TM run on Zr2AuAg (P4mm) finished: density of states N(E) averaged over approximately E_F ± 0.2 eV = 0.550 states/eV per atom, Fermi-surface average of v_F = 4.736 10⁵ m/s
DFT-LDA run on Re3S5Te (Cm) finished: density of states N(E) averaged over approximately E_F ± 0.2 eV = 0.650 states/eV per atom
HSE06 hybrid DFT run on IrAuSn4 (P4/mmm) finished: density of states N(E) averaged over approximately E_F ± 0.2 eV = 0.324 states/eV per atom
HISS run on TaW2Mo (C2/m) finished: density of states N(E) averaged over approximately E_F ± 0.2 eV = 0.279 states/eV per atom, Fermi-surface average of v_F = 8.523 10⁵ m/s
r2SCAN meta-GGA run on CsPtH2 (Cmcm) (remark: doubtful: the k-mesh, or the interpolation on it, may be too coarse) finished: density of states N(E) averaged over approximately E_F ± 0.2 eV = 0.098 states/eV per atom
DFT (PBEsol) run on Ga2Al2N3P (P3m1), (0001) plane strained biaxially by -0.8% finished: density of states N(E) averaged over approximately E_F ± 0.2 eV = 0.071 states/eV per atom, elastic strain energy = 1.543 meV per atom, average in-plane stress (tensile positive) = -2.459 GPa
DFT-LDA run on Ca2N2H (C2/c), using the Ba2N2H cell parameters finished: density of states N(E) averaged over approximately E_F ± 0.2 eV = 0.620 states/eV per atom
HSE06 hybrid DFT run on SrMg2Pd (R3m) finished: density of states N(E) averaged over approximately E_F ± 0.2 eV = 0.504 states/eV per atom, Fermi-surface average of v_F = 6.882 10⁵ m/s
SG4 run on In3Se2S2 (C2/m), (001) plane strained biaxially by -4.5% finished: density of states N(E) averaged over approximately E_F ± 0.2 eV = 0.191 states/eV per atom
HISS run on AlB2-type ZrB2 (P6/mmm), +3% shear deformation between [0001] and [1-100] finished: density of states N(E) averaged over approximately E_F ± 0.2 eV = 0.080 states/eV per atom, elastic strain energy = 8.245 meV per atom, shear stress component = 8.720 GPa
DFT-LDA run on MgTi2Au3 (P4/mmm) finished: density of states N(E) averaged over approximately E_F ± 0.2 eV = 1.083 states/eV per atom, highest spin magnetic moment among all atomic sites = 0.000 μB
vdW-DF run on MgScAu2 (P63/mmc) finished: density of states N(E) averaged over approximately E_F ± 0.2 eV = 0.686 states/eV per atom
HSE06+D3(BJ) run on TiPtS2Se2 (P-3m1), at a pressure of 3 GPa finished: density of states N(E) averaged over approximately E_F ± 0.2 eV = 0.111 states/eV per atom
SOGGA run on SrCuGe3 (I4mm), using the SrPtGe3 cell parameters finished: density of states N(E) averaged over approximately E_F ± 0.2 eV = 0.243 states/eV per atom
DFT-LDA run on TiMo4Al3 (I4/mmm) finished: density of states N(E) averaged over approximately E_F ± 0.2 eV = 0.633 states/eV per atom
v2-sregTM run on Hf3S4Te2 (P3m1) finished: density of states N(E) averaged over approximately E_F ± 0.2 eV = 0.224 states/eV per atom